First-principles data

According to r²SCAN molecular dynamics, one impact of a neutral 50 eV Ar atom on Si(111) fully capped with H on top Si sites, 5.2 nm⁻² of which have been exchanged for Cl (vertical incidence, aimed 0.1 Å from the highest Si, line passing 0.10 Å from an H at z = +1.5 Å and 0.10 Å from an Si at z = 0 (z up from the top), slab 0 K) (remark: not checked against measurements; one trajectory, not a mean) has a number of the slab's bonds left broken (between the atoms that remain, after relaxing) of 4 and a number of new bonds in the slab (between the atoms that remain, after relaxing) of 9.